Crystal & Symmetry & Theory & Resistivity ρ at 300 K [micro-ohm cm] \\
\hline
orthorhombic Ca2Rh5B4 & No. 69 & DFT (r2SCAN) & 44.0 \\
orthorhombic Ca3Rh8B6 & No. 69 & DFT (r2SCAN) & 26.0 \\
Ni4Pd5 & I4/mmm & DFT (PBEsol) & 4.3 \\
tetragonal Pd5TlAs & No. 123 & DFT (r2SCAN) & 15.0 \\